| compound | space group | case | method | remark | result |
|---|---|---|---|---|---|
| amorphous phase of In-Ga-Zn-O with 1:2:1 cation stoichiometry | - | Ga atom (bonded to 4 O; 3.46 Å from the defect) at interstitial H (charge -1; as H on metal; nearest metals Zn at 1.7 Å, Ga at 1.9 Å, Zn at 2.6 Å, Ga at 2.9 Å and In at 3.0 Å) | DFT-r2SCAN | not checked against measurements; a learned potential made the glass; usually not the lowest form at this charge; includes a lasting rearrangement of the glass; without the cell's charged background, about 0.2 eV higher per unit of positive charge; with the core hole its sign may differ | initial-state Ga 1s core-level shift (CLS) from the mean Ga binding energy in the defect-free film -0.07 eV; initial-state ΔBE(Ga 1s) vs. the same atom without the defect -0.02 eV |
| trigonal YOF | - | W<sub>i</sub> defect | r2SCAN with HSE06 band edges | a lower state may be missing; an unsure finite-size correction; such peaks were too low in GaN | luminescence band maximum for radiative capture of an electron by the defect with charge +3 3.33 eV |
| tetragonal (P42/nmc) ZrO2 with Zn on 3.12% of the cation sites and compensating vacancies on 1.56% of the O sites | - | stress-free, one quasi-random Zr31ZnO63 cell | DFT-PBEsol | not checked against measurements | average high-frequency dielectric constant ε<sub>∞</sub> 5.53 |
| Ni1 Si2 | Fm-3m | 0.2 at.% excess Si | PBEsol + transition-state theory with r2SCAN vibrations | the same calculation in r2SCAN missed its lab check on diffusion in compounds; which defect holds an off-stoichiometry is unsure; leaves out a mechanism that could be faster | -d ln D/d(1/k<sub>BT</sub>) at 300 °C, D being the net-transport (not tracer) diffusivity of Si 2.44 eV; log₁₀ of the Si diffusivity for net mass transport (not the tracer diffusivity) in cm²/s at 100 °C -32.9; log₁₀ of the Si diffusivity for net mass transport (not the tracer diffusivity) in cm²/s at 300 °C -21.4; log₁₀ of the Si diffusivity for net mass transport (not the tracer diffusivity) in cm²/s at 400 °C -18.2 |
| a-Si<sub>3</sub>N<sub>4</sub> surface bearing 4.3 NH<sub>2</sub> groups and 4.3 NH groups per nm² | - | reaction [C11H19O2]* + Ru(tmm)(CO)3 → [C11H19O2]Ru(tmm)(CO)2* + CO (Ru(tmm)(CO)3 = tricarbonyl(trimethylenemethane)ruthenium) at a full inhibitor layer of 2,2,6,6-tetramethyl-3,5-heptanedione (enol) (bound by Hthd + NH2* → C11H19O2* + NH3; 1.7 per nm²), less one molecule per cell,, 1.16 nm² cell | r2SCAN+rVV10 | an unconfirmed saddle; one patch of a glass that a learned potential made; the reference layer relaxed to a lower form; the slab has a lower form | length of the reacting Ru–O bond in the transition-state structure 2.70 angstrom; length of the reacting Ru–C bond in the transition-state structure 2.79 angstrom |
| β-Ga<sub>2</sub>O<sub>3</sub> | C2/m | Na<sub>Ga</sub> defect, in its lowest form at each charge | DFT-HSE06 | the supercell may bias an open shell's anisotropy; not checked against measurements | dΔE_f/dε for (001) in-plane biaxial strain (positive in tension), q = -1, ε<sub>F</sub> = 0 at the VBM -162 meV/%; strain coefficient of the formation energy for uniaxial stress along [100], tension positive, charge state q = -1, E<sub>F</sub> = VBM -38 meV/% |
| C at the Σ7 (111) twist grain boundary in fcc Cu | - | interstitial, 2.58 solute atoms per nm² | r2SCAN + Landauer transport | this method missed its lab check on pure metals' clean boundaries; the solute changed the boundary's structure; may not be converged | added area-specific resistance vs. the undoped boundary 0.288 fΩ m²; AR 0.392 fΩ m²; average reflection probability R 30.4 %; area-normalised Landauer conductance, G/A 0.7756 ×10¹⁵ S/m² |
| parallel-plate capacitor of wurtzite-type Al<sub>0.67</sub>Sc<sub>0.33</sub>N(0001) with both W(110) plates grounded | - | 6 cation planes thick, ordered alloy with zigzag chains of the rarer cation, bcc W strained to fit the film, abrupt single-domain model, planes counted from the interface that the polarization points away from | r2SCAN+rVV10 | not checked against measurements | Fermi-level density of states of cation layer 1 0.046 per eV per cation; Fermi-level density of states of cation layer 2 0.0045 per eV per cation; Fermi-level density of states of cation layer 3 0.00079 per eV per cation; Fermi-level density of states of cation layer 4 0.0012 per eV per cation; Fermi-level density of states of cation layer 5 0.0091 per eV per cation; Fermi-level density of states of cation layer 6 0.042 per eV per cation |
| InGaZnO<sub>4</sub> in the amorphous state | - | O atom (bonded to 1 In and 2 Ga; 2.89 Å from the defect) at interstitial H (charge -1; as H on metal; nearest metals In at 1.9 Å, In at 2.0 Å, Ga at 3.2 Å, Ga at 3.3 Å and Ga at 3.4 Å) | HSE06 on r2SCAN geometries | such values missed their lab check; a learned potential made the glass; usually not the lowest form at this charge; includes a lasting rearrangement of the glass | ¹⁷O quadrupole coupling constant (C_Q) 5.69 MHz |
| Si(100)-2×1 saturated with one NH<sub>2</sub> and one H per dimer (NH<sub>2</sub> groups aligned on one side of the row) | - | band of the bend of SiH bonded to three Si (2 modes per cell) at the reacting site after the step N-H* + SiMe3(NMe2) → N-SiMe3* + HNMe2, 1.2 nm² cell | rev-vdW-DF2 | not checked against measurements; the product may have lower forms | absolute IR intensity A per cell (E-field perpendicular to the surface) 0.2 km/mol |
| CF2 adsorbed on Si0.5Ge0.5(100), with OH on each dimer's Si and H on its Ge, on alternate sides of the row | - | coverage 0.82 per nm², reacted: its C on 1 Ge and 1 Si, inserted into a surface bond, and in the surface 1 Ge-Si bond opened | r2SCAN+rVV10 | not checked against measurements; one random arrangement of the alloy; other products may be lower | energy of reactive adsorption from the gas phase, negative for exothermic adsorption -2.59 eV |
| anatase cell of 8 TiO<sub>2</sub> units with 1 In and 1 V occupying Ti positions | - | lowest arrangement found, stress-free, space group Cmm2, the ideal anatase cell's axes a ≤ b, single domain at 0 K and fixed strain | DFT (LDA) | the same calculation in r2SCAN+rVV10 missed its lab check; the cell is polar, so this may be a frozen ferroelectric's response | large-signal permittivity along a over ±1 MV/cm 63.3; P<sub>ind</sub> along a at 1 MV/cm 5.52 μC/cm2; energy stored per unit volume at 1 MV/cm in the a direction 2.61 J/cm³ |
| pristine Ru(0001) | - | reaction Ru(tmm)(CO)3 → Ru(tmm)(CO)2* + CO* (Ru(tmm)(CO)3 = tricarbonyl(trimethylenemethane)ruthenium) at a full inhibitor layer of 2,2,6,6-tetramethyl-3,5-heptanedione (enol) (bound by Hthd → C11H19O2* + ½ H2; 1.9 per nm²), less one molecule per cell,, 1.57 nm² cell, gas at 10 Pa | transition-state theory on optB88-vdW//r2SCAN+rVV10 | not checked against measurements; the inhibitors move aside, over an unknown barrier; with estimated vibrations | log10 of the rate constant of the reverse reaction in s⁻¹ at 250 °C 10.5; log10 of the reactive sticking probability at 250 °C 0.0 |
| the gas-phase reaction Si(CH3)3(NHSi(CH3)3) + cyclo[OSiH2OSiH2OSiH2OSiH2] → Si(CH3)3(NHSiH2OSiH2OSiH2OSiH2OSi(CH3)3) | - | second reactant: a molecular model of a siloxane ring of four Si; surface modeled: silica | transition-state theory with Eckart tunneling on r2SCAN-D4//ωB97X-D3(BJ) | not checked against measurements | log₁₀[k<sub>∞</sub>(100 °C)/(cm³ molec⁻¹ s⁻¹)] -34.9; log₁₀[k<sub>∞</sub>(200 °C)/(cm³ molec⁻¹ s⁻¹)] -31.3; log₁₀[k<sub>∞</sub>(300 °C)/(cm³ molec⁻¹ s⁻¹)] -28.9; log₁₀[k<sub>∞</sub>(400 °C)/(cm³ molec⁻¹ s⁻¹)] -27.1 |
| H<sub>3</sub>PO<sub>4</sub>-assisted hydrolysis of the Si–N bond in the silicon oxynitride cluster model Si(OSiH<sub>3</sub>)<sub>2</sub>(OH)-NHSiH<sub>3</sub> in aqueous solution | - | 3 further explicit waters, etchant at 1 mol/L, associative path | B3LYP-D4/C-PCM | this method missed its lab check; ωB97M-V's Si-N barriers are far below those from measured etch rates | Gibbs energy change at 25 °C on going from the structure at the foot of the ωB97M-V barrier to the one at its top 55.1 kJ mol⁻¹ |
| Ga + W system (two neutral atoms in free space) | - | lowest electronic state found, spin-unrestricted | scalar-relativistic r2SCAN | spin-contaminated, so the true ground state's may differ | N<sub>α</sub> − N<sub>β</sub> at R = 2.2 Å 5 |
| TiB2 | P6/mmm | Ru migration by the vacancy mechanism, on Ti's site, paired with a vacancy of Ti, rich limits set by the pure elements or spontaneous vacancies, ignoring other compounds | DFT-r2SCAN | this method missed its lab check; may not be converged with the cell's size; diffusion in real samples may be far faster | diffusion activation energy at the equilibrium vacancy concentration under Ti-rich conditions 10.16 eV; diffusion activation energy at the equilibrium vacancy concentration under B-rich conditions 6.79 eV |
| (110)-oriented SrTiO<sub>3</sub>/CaTiO<sub>3</sub> perovskite superlattice | - | 1 and 1 cation planes in turn, stress-free, space group P42mc, pseudocubic axes a ≤ b | DFT-PBEsol | not checked against measurements; the cell is polar, so this may be a frozen ferroelectric's response; omits the quantum motion that keeps real SrTiO3 non-polar | ionic dipole moment per unit volume from formal charges 27.1 μC/cm2 |
| aqueous half-reaction [Pd(OH)4(H2O)2] + 2 e⁻ ⇌ [Pd(OH)4]²⁻ + 2 H2O | - | - | PBE0-D3(BJ)/SMD//B3LYP-D4 with 12 explicit outer waters | the method's mean absolute error on like measurements is 0.19 V | standard reduction potential on the SHE scale 1.01 V |
| the reaction cyclo[CH(SiI)CHCHCHCH]* → cyclo[CH(Si)CHCHCHCH]* + I* on Si-terminated MnP-type RhSi(011) (axes b < a < c) | - | - | harmonic transition-state theory on RPBE//rev-vdW-DF2 | the saddle has no imaginary mode on a rigid slab | base-10 logarithm of the forward reaction rate constant in s⁻¹ at 200 °C 7.9; base-10 logarithm of the forward reaction rate constant in s⁻¹ at 300 °C 8.7; base-10 logarithm of the forward reaction rate constant in s⁻¹ at 400 °C 9.2; log10 of the reverse reaction rate per site in s⁻¹ at unit coverages and 300 °C 9.9 |
| antipolar Pbca HfO<sub>2</sub> (211) slab in vacuum (2 cation layers) | - | indexed on a 10.0 × 5.2 × 5.0 Å cell, bare | r2SCAN+rVV10 | not checked against measurements | σ<sub>surf</sub> along the 7.25 Å cell vector (tension-positive convention) 4.07 N/m; surface stress in the in-plane direction orthogonal to the 7.25 Å edge of the surface cell (positive values tensile) 3.88 N/m; surface shear stress magnitude along the 7.25 Å cell vector 0.24 N/m |
| O-site N with added F close to the a-Al<sub>2</sub>O<sub>3</sub>/a-InGaZnO<sub>4</sub> interface | - | 0.2 Å into the amorphous InGaZnO4 from interface 1 | DFT-HSE06 | one site in one model; its depth differs with its charge | integrated spin density in charge state +4 0.00 μ_B |
| 4H-SiC(0001) covered with hydrogen except at the reacting site | - | band of the bend of SiH bonded to three C (2 modes per cell) at the reacting site before the step Cl* + H* → HCl(g) (at two neighbouring top atoms (Si-Cl and Si-H)), 1.0 nm² cell | DFT-PBEsol | not checked against measurements; less sure, as it couples to atoms that were held | absolute IR intensity A per cell (E-field perpendicular to the surface) 0.0 km/mol |
| Al-O bond breaking by HF(aq) in Al<sub>2</sub>O<sub>3</sub> modeled as an AlF<sub>2</sub>(H<sub>2</sub>O)-OAl(OH)<sub>2</sub>(H<sub>2</sub>O) cluster | - | 3 further explicit waters, etchant at 1 mol/L, a path on which the metal first binds the new group | ωB97M-V/C-PCM//B3LYP-D4 | this method missed its lab check; the change with temperature is unreliable; the metal has fewer neighbors than in many solids, so may react far more easily than its film; the metal may hold too few waters; ωB97M-V's barriers on metals are below measured ones; forms with a further bridge, which can be much lower, were left out | per-bond log10 TST rate (rate in s⁻¹) for 1 M etchant at T = 80 °C 9.8 |